| Crystal | Space group | Method | Remark | Formation energy [eV per atom] |
|---|---|---|---|---|
| F₆NaOs | R3̄m | DFT-LDA | - | -2.24 |
| F₆GaSnTl | P3 | rVV10 | - | -2.43 |
| AlHO₃Sr₂ | I4mm | SevenNet-0 (machine-learned potential) | - | -2.44 |
| CdTa2O6 | C2/m | DFT (PBEsol) | - | -2.51 |
| OS₂W | P6/mmm | hybrid DFT (HSE06) | - | -0.65 |
| Hf₂SSe₃ | P3̄m1 | rVV10 | - | -1.38 |
| Au₂BaSi | Pmmn | DFT (r2SCAN) | - | -0.49 |
| MoNbRu₄Ti₂ | P4/mmm | r2SCAN+D3(BJ) | - | -0.38 |
| Ag₂F₆HgMg | R3̄ | DFT (PBEsol) | - | -1.79 |
| CaPdSn | P4/nmm | SevenNet-l3i5 (machine-learned potential) | - | -0.76 |
| Hf₃Si | Pm3̄m | DFT (PBEsol) | - | -0.34 |
| CoIrPtTi | Pmmm | RPA@PBEsol | doubtful: it includes the strain energy of another functional's geometry | -0.66 |
| Ba₂GeO₄ | Ama2 | vdW-DF-cx | - | -2.71 |
| AsO₄P | Cmcm | DFT-LDA | doubtful: it relaxed to a cell whose proportions differ from the given one's by over 8% | -2.02 |
| AsGePZn | Cc | hybrid DFT (HSE06) | - | -0.26 |
| Cs₂GeP₂ | Ibam | PET-MAD-S 1.6 (machine-learned potential) | - | -0.53 |
| Ag₂Cl₄Pb | C2/m | WC | - | -0.80 |
| CNTi₂V₂ | Imm2 | r2SCAN+SOC | - | -0.96 |
| Eu₄STe₃ | C2/m | DFT (PBEsol) | - | -1.82 |
| Ag₃Hg₂In₃Te₈ | P4̄ | DFT-LDA | doubtful: it includes the strain energy of another functional's geometry | -0.17 |
| La₂MgNY | P4/mmm | AM05 | - | -0.36 |
| Ga₃PSb₂ | P3m1 | DFT (r2SCAN) | - | -0.25 |
| Ge₆HfTaTi | P2 | SevenNet-0 (machine-learned potential) | - | -0.40 |
| Ag₃Cu₂InSn₂ | Amm2 | DFT (r2SCAN) | - | 0.14 |